First-principles data

Within PBE, AlAsO₄ (aluminium arsenate) [P3₁21, No. 152] is found to have a ΔE_f of -2.0 eV/atom. In experiments on it, the formation enthalpy is -1431.1 kJ/mol (298.15 K).
Magnéli phase V₅O₉ [P1̄, No. 2] was studied in r2SCAN+U, where its magnetic moment equals 0.5 Bohr magnetons per atom.
BiFeS2Cl [Pnma] was studied in r2SCAN, where its magnetic moment equals 0.0 Bohr magnetons per atom.
Li₃AlF₆ (trilithium hexafluoroaluminate) [P2₁/c, No. 14] was studied in r2SCAN, where its magnetic moment equals 0.0 Bohr magnetons per atom.
Within PBE, Li₅Pd [P6₃/mmc, No. 194] is found to have a ΔE_f of -0.2 eV/atom.
NpNi2 [Fd-3m] was studied in r2SCAN, where its B_0 equals 131 GPa.
Within r2SCAN, LuRe₂B₂C [I4/mmm, No. 139] is found to have a crystal density of 12.75 g/cm^3, an E_compound − E_competing phases of 293 meV per atom, an E_coh of 6.76 eV/atom and a density of states at the Fermi energy of 0.45 per eV per atom.
Within r2SCAN+rVV10, Cs₃CdCl₅ [I4/mcm, No. 140] is found to have a calculated band gap E_g of 4.1 eV.
K₂V₂HCl₅ [Amm2, No. 38] was studied in r2SCAN+rVV10, where its largest site-resolved magnetic moment equals 1.84 μB, its magnetization equals 0.00 T and its energy of the lowest non-ferromagnetic order relative to the ferromagnetic state equals -240 meV per magnetic atom.
Rb₉V₁₀O₂₇ [P3m1, No. 156] was studied in a learned potential, on a structure that the potential relaxed and DFT didn't, where its MLIP-relaxed volume (no DFT relaxation) equals 18.70 Å³/atom, its formation energy from a machine-learning potential on its own relaxed structure without DFT relaxation equals -2.395 eV/atom and its MLP-predicted formation energy with respect to competing phases for a structure relaxed by the MLP only, without DFT equals 71 meV per atom.
Sc₂MgAl [Fm3̄m, No. 225] was studied in r2SCAN, where its B_0 equals 68 GPa.
Within r2SCAN, ZnThWO₆ [Cm, No. 8] is found to have an average volume per atom of 14 Å³/atom.
Tl₂PbTe₂ [Cm, No. 8] was studied in r2SCAN+rVV10, where its ΔE_f equals -0.4 eV/atom.
Tl3PbXeF5 [P4/nmm] was studied in r2SCAN+rVV10, where its average volume per atom equals 24 Å³/atom.
Within r2SCAN, RbCaRh4SiP3 [I4/mmm] is found to have a crystal density of 5.87 g/cm^3, an E_compound − E_competing phases of 45 meV per atom, an E_coh of 4.87 eV/atom and a density of states at the Fermi energy of 0.45 per eV per atom.
CuAl2Cl7 [C2] was studied in HSE06, where its calculated direct band gap equals 4.75 eV.
LaMnI [P3̄m1, No. 164] was studied in r2SCAN+rVV10, where its magnetic moment equals 0.0 Bohr magnetons per atom.
Within r2SCAN+rVV10, PbBiTe₂Br [Pnma, No. 62] is found to have a crystal density of 7.05 g/cm^3, an E_compound − E_competing phases of 91 meV per atom and an E_coh of 2.89 eV/atom.
MnF [R-3m] (start: HSE06) was studied in spin-polarised G0W0@HSE06, where its energy of the lowest unoccupied d state relative to the CBM (G0W0 on HSE06) equals 0.85 eV.
MnTiO3 [R3c] was studied in PBE, where its magnetic moment equals 0.0 Bohr magnetons per atom.
Within PBE, ReOs [Pmma, No. 51] is found to have a crystal density of 21.44 g/cm^3, an E_compound − E_competing phases of -23 meV per atom, an E_coh of 8.22 eV/atom and a density of states at the Fermi energy of 0.69 per eV per atom.
P₂Se₂S [Cmc2₁, No. 36] was studied in vdW-DF3-opt2, where its calculated monolayer E_g,dir − E_g equals 0.22 eV, its monolayer ionization potential equals 5.86 eV, its vacuum level offset ΔE_vac between the two sides of an isolated layer equals 0.34 eV, its calculated band gap shift of the free-standing single layer relative to the bulk equals 1.11 eV and its 2D magnetization M_2D of a freestanding layer equals 0 μB per nm².
SrCo2H7 [Cmmm] was studied in r2SCAN, where its calculated band gap E_g equals 0.0 eV.
Cs₁₀Ni₂O₄Te₃ [Pmmm, No. 47] was studied in PBE, where its magnetic moment equals 0.0 Bohr magnetons per atom.